- LuYO3 (C2): HSE06 calculated band gap Eg 5.57 eV
- U3Pt3Sb4 (I-43d): r2SCAN calculated band gap Eg 0.23 eV
- Cs3La2AcS6 (C2/m, monoclinic): HSE06 calculated band gap Eg 3.41 eV
- NaBiSn2S4 (Fmm2, orthorhombic): r2SCAN calculated band gap Eg 0.00 eV
- cadmium arsenate (Cd3(AsO4)2) (P21/c, monoclinic): HSE06 calculated band gap Eg 3.50 eV
- La2Ir3AgSb4 (P-4m2, tetragonal): r2SCAN calculated band gap Eg 0.00 eV
- La3Zn4Al4 (Immm, orthorhombic): r2SCAN calculated band gap Eg 0.00 eV
- C16H10N4 (P-1, triclinic): r2SCAN+rVV10 calculated band gap Eg 1.93 eV